{"formula": "thermal atomic layer deposition of WSi2 from WBr5 followed by SiH3CH3 on the Si-terminated (112) surface of tetragonal WSi2", "case": "doses: 10 Pa for 2 s then 100 Pa for 10 s, with 5 s purges", "xc": "a mean-field microkinetic model on r²SCAN+rVV10//rev-vdW-DF2 (worse than guessing on published processes)", "remark": "this model missed its lab check; growth from the precursor alone may be false; some by-products' volatility is assumed; saturation is unsure, as dense layers rebuild the surface; etching; that may be false, as this functional puts deposition too far uphill; etching may be this functional's error", "net Si GPC at 300 °C [atoms/nm²]": -0.42, "net W GPC at 300 °C [atoms/nm²]": -0.21}
{"formula": "thermally activated atomic layer deposition of TiSi2 on (111)-oriented, silicon-terminated C54-TiSi2 via consecutive TiI4, SiHCl3 and H2 exposures", "case": "doses: 10 Pa for 2 s then 100 Pa for 10 s then 100 Pa for 10 s, with 5 s purges", "xc": "a mean-field microkinetic model on optB88-vdW//rev-vdW-DF2 (worse than guessing on published processes)", "remark": "this model missed its lab check; saturation is unsure, as dense layers rebuild the surface; no growth of TiSi2; that may be false, as this functional puts deposition too far uphill", "net Si GPC at 100 °C [atoms/nm²]": 0.00, "net Ti GPC at 100 °C [atoms/nm²]": 0.00}